r2SCAN predicts that a Ga atom (bonded to 5 O; to 4 O without the defect; 3.38 Å from the defect) at interstitial H (charge -1; as H on metal; nearest metals In at 1.7 Å, Zn at 3.2 Å, Ga at 3.4 Å, Ga at 3.7 Å and Zn at 3.8 Å) in InGaZnO<sub>4</sub> in a low-density amorphous state at 4.75 g/cm³ (remark: not checked against measurements; a learned potential made the glass; usually not the lowest form at this charge; without the cell's charged background, about 0.2 eV higher per unit of positive charge; with the core hole its sign may differ) has a Ga 1s binding energy shift in the initial-state approximation, relative to the Ga mean in the pristine film of -0.27 eV and an initial-state Ga 1s core-level binding energy shift relative to the same atom in the defect-free structure of -0.16 eV.